| crystal | space group | case | theory | result |
|---|---|---|---|---|
| AlN | - | complex formed by an Al vacancy defect and substitutional Sc on the Al site (Vac_Al–Sc_Al), charge 0, spin 3/2, about Cs symmetry, nucleus: N with 3 Al at 1.88 to 1.91 Å, 3.5 Å from the atom with the most spin | PBEsol on HSE06 geometries | ¹⁴N isotropic hyperfine coupling constant 7.23 MHz; ¹⁴N anisotropic hyperfine constant b (A∥ = a + 2b) 9.23 MHz; ¹⁴N nuclear quadrupole coupling constant 3.79 MHz; spin density integrated over the atom's Voronoi cell 0.625 electrons |
| β-Si3N4 | P63/m | C on Si's site next to Hf on Si's site, charge +1, spin 1/2, about C1 symmetry, nucleus: N with 2 Si at 1.73 Å, with the most spin | DD-PBE0 on HSE06 geometries | ¹⁴N isotropic hyperfine coupling constant 23.9 MHz; ¹⁴N anisotropic hyperfine constant b (A∥ = a + 2b) 36.5 MHz; ¹⁴N nuclear quadrupole coupling constant 4.96 MHz; spin density integrated over the atom's Voronoi cell 0.762 electrons |
| h-BN | P63/mmc | Al on B's site next to Al on B's site, at the measured lattice, charge +1, spin 1/2, about C2 symmetry, nucleus: N with 2 B at 1.42 to 1.43 Å and 1 Al at 1.77 Å, 2.63 Å from the atom with the most spin, mean of 2 alike | hybrid DFT (HSE06) | ¹⁴N isotropic hyperfine coupling constant 10.3 MHz; ¹⁴N anisotropic hyperfine constant b (A∥ = a + 2b) 4.87 MHz; ¹⁴N nuclear quadrupole coupling constant -1.41 MHz; asymmetry parameter η 0.13; spin density integrated over the atom's Voronoi cell 0.082 electrons; net s-electron spin within the atom's projector augmented-wave sphere 0.005 electrons |
| GaN | - | complex formed by substitutional Be on the Ga site and substitutional Al on the Ga site (Be_Ga–Al_Ga), charge 0, spin 1/2, about Cs symmetry, nucleus: N with 1 Al at 1.90 Å and 3 Ga at 1.96 Å, 2.91 Å from the atom with the most spin | hybrid DFT (HSE06) | ¹⁴N isotropic hyperfine coupling constant 4.17 MHz; ¹⁴N anisotropic hyperfine constant b (A∥ = a + 2b) 2.37 MHz; ¹⁴N nuclear quadrupole coupling constant -0.74 MHz; asymmetry parameter η 0.20; spin density integrated over the atom's Voronoi cell 0.040 electrons; net s-electron spin within the atom's projector augmented-wave sphere 0.002 electrons |